[DFT (r2SCAN)] Ho4PtAl (space group F-43m): ρ_calc = 9.63 g cm⁻³, E_compound − E_competing phases = -12 meV/atom, DOS at E_F = 0.84 per eV per atom
[DFT (r2SCAN)] Ca5Si2IF (space group I4/mcm): ρ_calc = 2.72 g cm⁻³, E_compound − E_competing phases = 74 meV/atom, cohesive energy = 3.74 eV atom⁻¹
[optB86b-vdW] CsLiAl4Sb2Te4 (space group Imm2): ρ_calc = 4.35 g cm⁻³, E_compound − E_competing phases = 26 meV/atom
[r²SCAN+U] HgVO3 (space group Pnma): ρ_calc = 8.97 g cm⁻³
[DFT (r2SCAN)] LaCu₃O₄ (space group Pm3̄n): ρ_calc = 6.89 g cm⁻³, E_compound − E_competing phases = 65 meV/atom, cohesive energy = 4.95 eV atom⁻¹, DOS at E_F = 0.34 per eV per atom
[DFT (r2SCAN)] MgMn₃Au₂Te₁₂ (space group Pm): ρ_calc = 6.67 g cm⁻³, E_compound − E_competing phases = 25 meV/atom, cohesive energy = 2.85 eV atom⁻¹, DOS at E_F = 0.23 per eV per atom
[DFT (r2SCAN)] seifertite (silica) (space group Pbcn): ρ_calc = 4.34 g cm⁻³, E_compound − E_competing phases = 205 meV/atom, cohesive energy = 6.24 eV atom⁻¹; vs experimental value: density 4.3 g/cm³ (seifertite); SiO2 (quartz, P3121): cohesive energy 1851 kJ/mol (0 K)
[DFT (r2SCAN)] Ti₃NbO₆ (space group R3): ρ_calc = 5.15 g cm⁻³, E_compound − E_competing phases = 77 meV/atom, cohesive energy = 6.72 eV atom⁻¹, DOS at E_F = 0.11 per eV per atom
[DFT (r2SCAN)] MgTiNb₇Ge₄C₆ (space group Pm): ρ_calc = 6.55 g cm⁻³, E_compound − E_competing phases = 69 meV/atom, cohesive energy = 6.46 eV atom⁻¹, DOS at E_F = 0.37 per eV per atom
[DFT (r2SCAN)] Lu2Sc3O7 (space group C2/m): ρ_calc = 7.17 g cm⁻³, E_compound − E_competing phases = 31 meV/atom, cohesive energy = 7.11 eV atom⁻¹, DOS at E_F = 0.10 per eV per atom
[DFT (r2SCAN)] Fe₅GeSi₂ (space group Cmcm): ρ_calc = 7.08 g cm⁻³, E_compound − E_competing phases = 47 meV/atom, cohesive energy = 4.72 eV atom⁻¹, DOS at E_F = 0.36 per eV per atom
[DFT (r2SCAN)] Hf₂Pd₄Pt₉ (space group Cmmm): ρ_calc = 17.96 g cm⁻³, cohesive energy = 5.95 eV atom⁻¹, DOS at E_F = 0.961 per eV per atom